Simulation summary

4H-SiC, ruthenium in an interstitial position, 4H polytype, charge +1, spin 1/2, about Cs symmetry, nucleus: Si with 4 C at 1.78 to 2.01 Å and 1 Ru at 2.17 Å, 2.17 Å from the atom with the most spin, mean of 2 alike | DD-PBE0 on HSE06 geometries (remark: the isotropic part lacks core polarization) | isotropic hyperfine constant a(²⁹Si) -1.69 MHz | A_dip(²⁹Si) (A∥ = A_iso + 2A_dip) -6.81 MHz